Simulation summary

compound	space group	system	method	remark	result
K$_{4}$LiCuAsBi	No. 8	-	HSE06	-	mean Bi-site bond distance (CN = 2) 2.675 Å
BaCu$_{3}$O$_{4}$	No. 65	uniaxially strained by +1.5% along [001]	r2SCAN-L	doubtful	net magnetic moment μ 0.12 μB per atom
KSeO$_{4}$	No. 2	uniaxially strained by +0.75% along [100]	PBEsol	-	strain energy E$_{s}$ -0.023 meV per atom; applied uniaxial stress (σ > 0 for tension) 0.112 GPa
PPbF$_{7}$	No. 2	-	r2SCAN+rVV10	-	V/N 12.1 Å³ per atom